[RPBE//rev-vdW-DF2] reaction Me-amd* → CH3NC(CH2)NCH3* + H* on Si-terminated CoSi2(111), Me-amd: N,N'-dimethylacetamidinate (remark: not checked against measurements): surface reaction energy ΔE, each adsorbate in its own cell = 0.51 eV
[r2SCAN meta-GGA] amorphous GaZnO_x (Ga/Zn = 5/1), O atom (bonded to 3 Ga; 3.16 Å from the defect) (the higher in coupling of 2 such) at interstitial H (charge +1; as a hydroxyl; nearest metals Ga at 2.5 Å, Ga at 2.5 Å, Zn at 2.6 Å, Zn at 2.9 Å and Ga at 3.1 Å) (remark: such values missed their lab check; a learned potential made the glass): nuclear quadrupole coupling constant C_Q of ¹⁷O = 4.43 MHz, η_Q = 0.28
[r2SCAN meta-GGA] wurtzite AlN co-doped with Ca (12.5% of cation sites) and Zr (12.5% of cation sites), zero stress, one Al36Ca6Zr6N48 SQS supercell, coherent switching path through the planar layered-hexagonal structure (remark: the same calculation in r2SCAN+rVV10 missed its lab check; real films switch at far lower fields): ideal coercive field from the steepest point of the switching energy profile, forward = 22.5 MV/cm, intrinsic coercive field from the maximum slope of the switching path, backward = 20.5 MV/cm
[RPBE//rev-vdW-DF2] ring-to-chain isomerization of adsorbed C6 on Si-terminated NbSi2(10-12), chain-C6: a chain of bare carbon atoms, ring-C6: a ring of bare carbon atoms (remark: the surface itself rearranges): activation energy from the adsorbed reactant = 0.47 eV